1. corundum (Al₂O₃), Zn_Al–N_O, charge -1, spin 1/2, about C1 symmetry, nucleus: O with 3 Al at 1.82 to 1.92 Å and 1 Zn at 1.96 Å, 2.9 Å from the atom with the most spin: r2SCAN on HSE06 geometries ¹⁷O nuclear quadrupole coupling e²Qq/h 2.28 MHz, ∫(ρ↑ − ρ↓) dV over the atom's Voronoi cell 0.029 electrons
2. GaN, Mn_Ga–B_Ga, charge -1, spin 5/2, about C1 symmetry, nucleus: Ga with 4 N at 1.91 to 1.96 Å, 3.2 Å from the atom with the most spin: DD-PBE0 on HSE06 geometries ⁶⁹Ga quadrupolar coupling constant CQ -9.14 MHz, ∫(ρ↑ − ρ↓) dV over the atom's Voronoi cell 0.007 electrons
3. polar orthorhombic (Pca21) HfO2 with Se on 6.25% of the anion sites, stress-free, Hf32O60Se4 cell, single domain, axis 1 the long one and 3 along the polarization as counted from fluorite: GGA-PBEsol (remark: not checked against measurements) stiffness tensor element c44 68 GPa, stiffness tensor element c55 81 GPa, stiffness tensor element c66 100 GPa
4. diffusion of the Si vacancy along the (103)[010] symmetric tilt grain boundary in C11b WSi2: RPBE (remark: not checked against measurements) E_seg relative to the same defect in bulk WSi₂ (negative = bound) -1.05 eV
5. monoclinic ScAl₇N₈ (Cm, monoclinic), Pdᵢ center, ordered alloy: HSE06 (remark: a lower state may be missing; less sure for a partly filled d or f shell; a charge may not be stable; the host's gap may be too narrow; this method missed its lab check) (+3/+2) triple donor level above the valence band 0.47 eV, (+3/+2) triple donor level below the conduction band 4.87 eV
6. reaction 65/3 CuAl2(s) + Cu(hfac)(cod)(g) → 2/3 Al2O3(s) + 13/3 Al4C3(s) + 2 AlF3(s) + 68/3 CuAl(s) + 13/2 H2(g), cod: 1,5-cyclooctadiene, hfac: hexafluoroacetylacetonate: rev-vdW-DF2 (remark: this method missed its lab check, putting depositions too far uphill) electronic reaction energy ΔEr -28.74 eV, thermodynamic driving force as ΔG of reaction at 200 °C, each gas at 1 bar -31.62 eV, thermodynamic driving force as ΔG of reaction at 300 °C, each gas at 1 bar -31.86 eV, thermodynamic driving force as ΔG of reaction at 400 °C, each gas at 1 bar -32.10 eV
7. amorphous In-Ga-Zn oxide (In:Ga:Zn = 2:3:1), O atom (bonded to 2 Ga and 1 Zn at 1.81 to 2.04 Å), defect-free, quenched sample 4: r²SCAN (remark: such values missed their lab check; a learned potential made the glass) ¹⁷O quadrupolar coupling constant C_Q 4.40 MHz, electric field gradient asymmetry parameter 0.21
8. amorphous InGaZnO_x (In/Ga/Zn molar ratio 10/1/1), In atom (bonded to 6 O; 2.90 Å from the defect) at interstitial H (charge +1; as a hydroxyl; nearest metals Ga at 2.4 Å, In at 2.6 Å, In at 2.8 Å, In at 2.9 Å and Zn at 3.2 Å): r²SCAN (remark: such values missed their lab check, which had only other elements; a learned potential made the glass; includes a lasting rearrangement of the glass) ¹¹⁵In NQCC (C_Q) 191 MHz, electric field gradient asymmetry parameter 0.50
9. amorphous indium zinc oxide with an atomic In:Zn ratio of 2:1, O atom (neighbours Zn at 2.00 Å (which has 4 O), Zn at 2.01 Å (4 O), In at 2.15 Å (6 O), Zn at 2.20 Å (5 O)), non-defective cell, melt-quench realization 2, spectrum broadened by 1 eV, photon energies calibrated using the experimental ZnO peak: r2SCAN with a full core hole (remark: such values missed their lab check; a learned potential made the glass) O K-edge absorption threshold (taken at a cross-section of 0.25 Mb) 531.74 eV, centre of gravity of the oxygen K-edge X-ray absorption spectrum over 528–548 eV 538.26 eV, oxygen K-edge absorption peak energy (1st of 4 peaks) 533.8 eV, energy of the 2nd of 4 peaks in the O K-edge XANES 537.8 eV, energy position of peak 3 of 4 in the O K-edge absorption spectrum 541.2 eV, E_peak (O K-edge XAS, peak 4 of 4) 546.3 eV
10. surface reaction SiHCl₃* → SiHCl₂* + Cl* over MnP-structured RhSi(011), Si-terminated, axes b < a < c, with a preadsorbed Rh density of 20.2 per nm², supercell area of 1.58 nm²: rev-vdW-DF2 (remark: this method missed its lab check on clean surfaces' barriers; the clean surface's value is doubtful; the saddle is mainly another motion than the bond's breaking) transition-state destabilisation relative to the clean surface, both energies referenced to the gas (positive = less stable) -0.37 eV
11. ZnO, Hᵢ–In_Zn, net magnetization 1 μB (q = +1), 0 μB (q = 0), metastable geometry for q = 0: HSE06 (remark: one charge is never the lowest (negative U); the pair isn't bound at some charges; such barriers missed their lab check, and real ones can be far lower) electron capture barrier Eb (classical, CCD, initial charge state q = +1) 0.06 eV, Eb (Marcus), electron capture, q = +1 0.07 eV, ΔEb for hole capture, q = 0 (classical, from potential energy curves along the configuration coordinate) 0.89 eV, non-radiative hole-capture barrier by Marcus theory, starting from charge state 0 1.29 eV
12. otherwise H-capped (0001̄) surface of the 4H polytype of SiC, reaction F* + H* → HF(g) (recombinative desorption) at two neighbouring top atoms (C-F and C-H), cell area 0.98 nm²: r2SCAN+rVV10 (remark: not checked against measurements) ΔE_rxn (to separated products) 2.75 eV, energy change to the adsorbed products, before desorption 2.31 eV, volatile by-product desorption energy 0.44 eV
13. Si-terminated Mo₃Si(110) with one Mo atom 0.6 Å below the surface replaced by Sc: BEEF-vdW on rescaled rev-vdW-DF2 geometries (remark: the same calculation in rev-vdW-DF2 missed its lab check on pure metals) substitutional formation energy E_form (Sc supplied by solid scandium, Mo removed to solid molybdenum) -1.27 eV, seg. energy (ref. like site at depth 4.1 Å, negative favors this site) -1.26 eV
14. single Hf adatom on the bare W termination of WC(0001): r2SCAN+rVV10 distance to the closest W atom at the energetically most favorable site 2.72 Å, adatom z coordinate at its ground-state site, with the clean surface's topmost atom at z = 0 2.11 Å, Bader charge at the lowest-energy site 0.61 e, size of the adatom's Hirshfeld spin moment at its lowest-energy binding site 1.07 μ_B
15. the reaction NH3* + Cl* → NH2* + HCl* on Al/Cu-terminated η2-CuAl(001) (axes b < c < a): harmonic transition-state theory on RPBE//rev-vdW-DF2 (remark: a lower minimum lies just before the saddle) log10(kf/s⁻¹) at 200 °C, per site at unit coverages -5.7, log10(kf/s⁻¹) at 300 °C, per site at unit coverages -2.5, log10(kf/s⁻¹) at 400 °C, per site at unit coverages -0.3
16. amorphous In-Ga-Zn oxide (In:Ga:Zn = 1:4:1), Ga atom (bonded to 4 O at 1.81 to 1.87 Å), defect-free, quenched sample 3: HSE06 on r2SCAN geometries (remark: such values missed their lab check; a learned potential made the glass; the sign means little, as η is near 1) ⁷¹Ga QCC (C_Q) -11.5 MHz
17. Ni segregated at the Σ9 (114)[11̄0] symmetric tilt grain boundary in fcc Rh, one impurity atom per 1.23 nm²: GGA-PBEsol (remark: the same calculation in r2SCAN missed its lab check) min E_seg vs. substitutional solute in bulk Rh (E_seg < 0: segregation favored) -0.26 eV
18. reaction Hf(N(CH3)2)3Cp(g) + 6 SiH2Cl2(g) → HfSi(s) + 2 SiHCl3(g) + 3 SiCl2(g) + 4 C2H4(g) + 3 HCN(g) + 7 H2(g): RPBE//rev-vdW-DF2 (remark: this method missed its lab check, putting depositions too far uphill) electronic reaction energy ΔEr 10.36 eV, thermodynamic driving force as ΔG of reaction at 200 °C, each gas at 1 bar 1.07 eV, thermodynamic driving force as ΔG of reaction at 300 °C, each gas at 1 bar -0.61 eV, thermodynamic driving force as ΔG of reaction at 400 °C, each gas at 1 bar -2.28 eV
19. Al(CH₃)Cl adsorbate on Al/Cu-terminated θ-phase CuAl₂(101): optB88-vdW//rev-vdW-DF2 (remark: the same calculation in rev-vdW-DF2 missed its lab check) formation energy referenced to solid Al and gas-phase CH₄, HCl and H₂ -1.53 eV
20. HfZrO₄ (Pc, monoclinic), Hᵢ–La_Hf, polar orthorhombic phase, Hf and Zr in alternate (001) planes, charge -1, spin 1/2, about C1 symmetry, nucleus: Zr with 7 O at 2.07 to 2.30 Å, with the most spin: DD-PBE0 on HSE06 geometries (remark: hardly checked against measurements for such a metal; this charge is never the stable one; the orbital term is left out, and may be large; the isotropic part lacks core polarization) ⁹¹Zr anisotropic hyperfine coupling constant b (A∥ = a + 2b) -16.2 MHz
21. elementary step (CH₃)₃CNH₂* → CH₃C(CH₃)CH₃* + NH₂* on HfN(100) with mixed Hf/N termination: harmonic transition-state theory on optB88-vdW//rev-vdW-DF2 (remark: the same calculation in rev-vdW-DF2 missed its lab check on barriers) log10 of the rate constant of the forward reaction in s⁻¹ at 200 °C 1.9, log10 of the rate constant of the forward reaction in s⁻¹ at 300 °C 3.9, log10 of the rate constant of the forward reaction in s⁻¹ at 400 °C 5.4, common logarithm of the rate constant of the back reaction in s⁻¹ per site, at 300 °C and unit coverages -5.1, common logarithm of the reaction probability per molecule striking the surface from the gas at 300 °C -1.3
22. atomic chlorine on the Ni-terminated (100) surface of δ-Ni₂Si (lattice axes b < a < c), precovered with 13.4 Si atoms per nm², supercell area of 1.05 nm²: rev-vdW-DF2 (remark: this method missed its lab check on clean surfaces; the surface itself rearranges) surface binding energy of the adsorbate, Eb (negative if bound) -3.88 eV, adsorption energy difference from the bare surface (positive if weaker) -0.32 eV
23. aqueous cleavage of the Si-O bond of Si(CH=CH2)(CH3)2-OSiH3 (a cluster model of a silylated oxide or low-k film) by H3PO4, direct mechanism with no adduct intermediate, 3 additional explicit waters, etchant concentration 1 mol/L: LC-ωPBE-D3(BJ)/SMD//B3LYP-D4 (remark: this method missed its lab check) free energy of the pre-reaction complex with respect to the isolated reactants at 25 °C 24.3 kJ mol⁻¹, Gibbs free energy of the transition state (Si–O formation, Si–O cleavage and 3 H transfers) relative to the separated reactants at 25 °C 94.8 kJ mol⁻¹, free energy of the product complex with respect to the isolated reactants at 25 °C 14.8 kJ mol⁻¹
24. amorphous InGaZnO_x (In/Ga/Zn molar ratio 1/2/1), metal atom (of those within 4 Å) whose 1s level changes most at an O vacancy (charge +2): r2SCAN ΔSCF (remark: not checked against measurements; a learned potential made the glass; without the cell's charged background, about 0.2 eV higher per unit of positive charge; some sites aren't minima in HSE06; some sites include a lasting rearrangement of the glass) average Ga 2p binding energy shift for 16 sites occupied by Ga, with respect to the Ga average in the defect-free film 0.58 eV, minimum Ga 2p core-level binding-energy shift over 16 Ga sites (relative to the Ga mean in the defect-free film) 0.07 eV, Ga 2p core-level shift (CLS) from the mean Ga 2p BE of the defect-free film, maximum across the 16 sites that are Ga 1.12 eV, site-averaged Ga 2p CLS in 4-fold oxygen coordination (12 sites, site BE minus mean Ga BE in the defect-free film) 0.57 eV, site-averaged Ga 2p CLS in 5-fold oxygen coordination (3 sites, site BE minus mean Ga BE in the defect-free film) 0.46 eV, average In 3d binding energy shift for 6 sites occupied by In, with respect to the In average in the defect-free film 0.39 eV
25. reactant complex (RC) of the protolysis TiBr₄(g) + CH₃SH(g) → Ti(CH₃S)Br₃(g) + HBr(g), spin singlet: ωB97X-D3(BJ) S − S(separated reactants) at 298 K and 1 bar -146.2 J/(mol K), sum of Hirshfeld atomic charges Σq over the fragment from reactant 1 -0.23 e
26. Ni2Al3 (P-3m1), Ge migration by the vacancy mechanism, starting from Ge on Ni's site and a vacancy of Ni, whose lowest pair has Ge moved to Al's site, rich limits set by the pure elements or spontaneous vacancies, ignoring other compounds: optB86b-vdW on r2SCAN geometries (remark: the same calculation in r2SCAN missed its lab check; an upper bound; diffusion in real samples may be far faster) activation energy of diffusion with equilibrium vacancies, Ni-rich 4.37 eV, activation energy of diffusion with equilibrium vacancies, Al-rich 2.83 eV
27. tetragonal TiAl (P4/mmm, tetragonal), bound Br–vacancy pair, with the vacancy on the Al site,, Br coordination: 8 Ti + 4 Al, incl. E_f of the Al vacancy, μ_Br from Br₂(g), μ_Al from elemental Al: r²SCAN (remark: not checked against measurements; run without spin, though r2SCAN would give the crystal moments) heat of solution without zero-point correction 2.30 eV, zero-point-corrected energy of solution ΔE_sol 2.31 eV
28. hexagonal Co (P6₃/mmc, hexagonal), (303̄4) facet, miscut from (101̄1), no reconstruction, short first interlayer spacing on the terrace, second-lowest-energy step-edge termination (PBEsol), minimum coordination number 7 at Co: RPBE on rescaled PBEsol geometries (remark: not checked against measurements) WF 4.49 eV; vs measured: Co (phase not stated): work function 5 eV (clean surface in vacuum)
29. α-cristobalite SiO2(101) with 4.9 single silanols per nm², band of the antisymmetric Si-C stretch of CH3 bonded to Si (mixed with the rock of CH3 bonded to Si; one mode per cell) at the reacting site after the step O-H* + SiMe3(NMe2) → O-SiMe3* + HNMe2, 1.6 nm² cell: GGA-PBEsol (remark: the product may have lower forms) average interatomic distance in the bonds that stretch 1.867 Å
30. GeH(SiH₃)₂-H + H₂O₂ + HF in water, oxidation at the Ge-H bond (cluster model of SiGe), one-step oxidation by 1 molar preassociated etchant with 3 added explicit waters: ωB97M-V/SMD//B3LYP-D4 (remark: this method missed its lab check) electronic energy of the pre-reaction complex with respect to the separated reactants -22.6 kJ mol⁻¹, electronic energy of the post-reactive complex measured from the reactants at infinite separation -386.7 kJ mol⁻¹
31. reaction Mo(OH)Cl₄* → MoCl₄* + OH* on Mo/Si-terminated tetragonal MoSi₂(110): r2SCAN+rVV10//rev-vdW-DF2 (remark: the same calculation in rev-vdW-DF2 missed its lab check) activation energy from the adsorbed reactant 0.84 eV
32. amorphous InGaZnO_x (In/Ga/Zn molar ratio 3/1/2), O atom (bonded to 1 In and 2 Ga; 3.93 Å from the defect) at an O vacancy holding one H (charge -1; as H on metal; the missing O was bonded to 3 In; nearest metals In at 1.9 Å, In at 2.2 Å, In at 2.2 Å, Zn at 3.5 Å and Zn at 3.5 Å): HSE06 on r2SCAN geometries (remark: such values missed their lab check; a learned potential made the glass; it may ionize in a larger cell; metals trap two of the electrons, and in HSE06 such forms are almost never as stable as charge +1; includes a lasting rearrangement of the glass) ¹⁷O quadrupolar coupling constant C_Q 4.87 MHz